Simulation summary

B₂CNi₂U [I4/mmm], +2.25% uniaxial strain along [110] | GGA-PBEsol | density of electronic states g(E) within roughly 0.4 eV on either side of the Fermi level 1.018 states/eV per atom | largest single-site spin moment (m_max) 1.085 μ_B | strain energy 5.697 meV atom⁻¹ | uniaxial stress σ (positive in tension) 7.225 GPa
Ba₃O₉Rh₂Sr [P3̄m1], at 6 GPa | GGA-PBEsol | density of electronic states g(E) within roughly 0.4 eV on either side of the Fermi level 0.468 states/eV per atom | spin polarization P close to the Fermi level -23.04 % | largest single-site spin moment (m_max) 1.057 μ_B
Be₈HfNb₃ [Fmmm] | GGA-PBEsol | density of electronic states g(E) within roughly 0.4 eV on either side of the Fermi level 0.413 states/eV per atom
FeCo4Cu8 [C2/m], at 8 GPa | HSE06 | density of electronic states g(E) within roughly 0.4 eV on either side of the Fermi level 0.276 states/eV per atom | spin polarization P close to the Fermi level -25.43 % | largest single-site spin moment (m_max) 3.229 μ_B
Br₂NiO₂Sr₂ [I4/mmm], no spin | r²SCAN+D3(BJ) | density of electronic states g(E) within roughly 0.4 eV on either side of the Fermi level 0.545 states/eV per atom
Ni₂Si₃SnSr₂ [Cm] | HISS | density of electronic states g(E) within roughly 0.4 eV on either side of the Fermi level 0.291 states/eV per atom
InScYZn [P4/nmm] | HSE06 | density of electronic states g(E) within roughly 0.4 eV on either side of the Fermi level 0.485 states/eV per atom
Fe₄N₃ [I4/mmm], no spin | GGA-PBEsol | density of electronic states g(E) within roughly 0.4 eV on either side of the Fermi level 1.506 states/eV per atom
AgAl₃CoIr [I4/mmm] | HSE06 | density of electronic states g(E) within roughly 0.4 eV on either side of the Fermi level 0.205 states/eV per atom
GaMoZr₄ [P4/mcc] | r²SCAN | density of electronic states g(E) within roughly 0.4 eV on either side of the Fermi level 0.991 states/eV per atom | Hill shear modulus 34.96 GPa | Young's modulus (Voigt–Reuss–Hill average) 95.43 GPa | single-crystal elastic constant C11 168.1 GPa | single-crystal elastic constant C12 98.64 GPa | single-crystal elastic constant C13 90.59 GPa
CMn₂N₂O₂ [C2/m] | LDA | density of electronic states g(E) within roughly 0.4 eV on either side of the Fermi level 0.454 states/eV per atom | largest single-site spin moment (m_max) 3.040 μ_B
TaMnIr2 [Pmmm], at 4 GPa | r²SCAN (remark: not the ground state) | density of electronic states g(E) within roughly 0.4 eV on either side of the Fermi level 0.587 states/eV per atom | spin polarization P close to the Fermi level -3.25 % | largest single-site spin moment (m_max) 3.075 μ_B
Cr₄Se₈Ti [P3̄m1] | r²SCAN | density of electronic states g(E) within roughly 0.4 eV on either side of the Fermi level 0.319 states/eV per atom | spin polarization P close to the Fermi level 48.40 % | largest single-site spin moment (m_max) 3.016 μ_B
Al₆AuCuLa₆Si₄ [P6̄2m], +1.5% biaxial strain in the (0001) plane | r²SCAN | density of electronic states g(E) within roughly 0.4 eV on either side of the Fermi level 0.446 states/eV per atom | strain energy 3.676 meV atom⁻¹ | mean in-plane stress (negative in compression) 1.617 GPa
spinel cobalt ferrite, at 1.5 GPa | GGA-PBEsol (remark: doubtful: two programs disagree under PBEsol) | density of electronic states g(E) within roughly 0.4 eV on either side of the Fermi level 0.798 states/eV per atom | spin polarization P close to the Fermi level -92.91 %
Ba₂MnSe₄ [Fmmm] | r²SCAN (remark: not the ground state) | density of electronic states g(E) within roughly 0.4 eV on either side of the Fermi level 0.686 states/eV per atom | largest single-site spin moment (m_max) 3.471 μ_B
Rh2AgGe [Pm-3m] | WC | density of electronic states g(E) within roughly 0.4 eV on either side of the Fermi level 0.574 states/eV per atom
ScFeSb [P63mc], spins ferromagnetic | SOGGA | density of electronic states g(E) within roughly 0.4 eV on either side of the Fermi level 0.999 states/eV per atom | spin polarization P close to the Fermi level -43.90 % | largest single-site spin moment (m_max) 1.480 μ_B
Ge₄Hf₂Ni₄Ti [Immm], +0.8% uniaxial strain along [010] | r²SCAN+rVV10 | density of electronic states g(E) within roughly 0.4 eV on either side of the Fermi level 0.404 states/eV per atom | strain energy 0.535 meV atom⁻¹ | uniaxial stress σ (positive in tension) 1.629 GPa
Ir₇Mn [I4/mmm] | r²SCAN | density of electronic states g(E) within roughly 0.4 eV on either side of the Fermi level 0.906 states/eV per atom | largest single-site spin moment (m_max) 3.688 μ_B
AgGdMg₂ [I4/mmm] | GGA-PBEsol | density of electronic states g(E) within roughly 0.4 eV on either side of the Fermi level 1.187 states/eV per atom | largest single-site spin moment (m_max) 7.174 μ_B
Mo₂Se₅Te₃VW [Pm] | r²SCAN+D3(BJ) (remark: doubtful: the average over energy may be far from the value at the Fermi level itself, and can even change the other way) | density of electronic states g(E) within roughly 0.4 eV on either side of the Fermi level 0.390 states/eV per atom
Be₈HfZr₃ [Fmmm] | LDA | density of electronic states g(E) within roughly 0.4 eV on either side of the Fermi level 0.693 states/eV per atom
CZGeS [Ama2], -0.75% biaxial strain in the (100) plane | AM05 | density of electronic states g(E) within roughly 0.4 eV on either side of the Fermi level 0.317 states/eV per atom
IrPt₇ [Fm3̄m] | LDA | density of electronic states g(E) within roughly 0.4 eV on either side of the Fermi level 1.436 states/eV per atom
As₃PV₁₂ [Fm3̄] | GGA-PBEsol (remark: doubtful: the average over energy may be far from the value at the Fermi level itself, and can even change the other way) | density of electronic states g(E) within roughly 0.4 eV on either side of the Fermi level 0.786 states/eV per atom
NbCo2 [P63/mmc], -1.5% uniaxial strain along [0001] | AM05 | density of electronic states g(E) within roughly 0.4 eV on either side of the Fermi level 1.441 states/eV per atom | spin polarization P close to the Fermi level -6.50 % | largest single-site spin moment (m_max) 0.687 μ_B
MoS₈SnTi₂ [P3m1] | HSE06 | density of electronic states g(E) within roughly 0.4 eV on either side of the Fermi level 0.157 states/eV per atom
Hf₃MnSc₃SeTe [P6̄], no spin | r²SCAN | density of electronic states g(E) within roughly 0.4 eV on either side of the Fermi level 0.926 states/eV per atom
Ba2TiO3H [Immm] | GGA-PBEsol | density of electronic states g(E) within roughly 0.4 eV on either side of the Fermi level 0.351 states/eV per atom | Hill shear modulus 48.41 GPa | Young's modulus (Voigt–Reuss–Hill average) 124.8 GPa | highest zone-center phonon frequency of the computed cell 1545 cm-1 | ν (Hill average) 0.289 | isotropic aggregate VP 5.232 km s⁻¹
HT-GePtTi [Pnma], +1.5% shear strain between [001] and [100] | LDA (remark: doubtful: the average over energy may be far from the value at the Fermi level itself, and can even change the other way) | density of electronic states g(E) within roughly 0.4 eV on either side of the Fermi level 0.484 states/eV per atom
Cu₂O₄Sc₂Te₂Y [I4/mmm], on the lattice of YCu2Bi2Te2O4 | r²SCAN+D3(BJ) | density of electronic states g(E) within roughly 0.4 eV on either side of the Fermi level 0.143 states/eV per atom